Simulation summary

CrAlZnS4 (space group #74) by r²SCAN -> effective mass of electrons along the crystallographic a axis 0.52 m_e, electron m* (∥ b) 0.74 m_e, effective electron mass in the c direction 1.7 m_e
Al4FeO7 (space group #63) by r2SCAN+U shifted to the HSE06 gap -> n(0) 1.68, electronic dielectric constant 2.82, index of refraction at 589 nm 1.70, optical anisotropy Δn in the long-wavelength limit 0.013, refractive-index anisotropy at 589 nm 0.015, Abbe number Vd 48
TlNaKF5 (space group #15) by r2SCAN + spin-orbit coupling -> r2SCAN-calculated gap including spin-orbit effects 3.89 eV
Sn2Pd3Ba (space group #191) by r²SCAN -> ρλ along the worst axis 20.1 ×10⁻¹⁶ Ω m²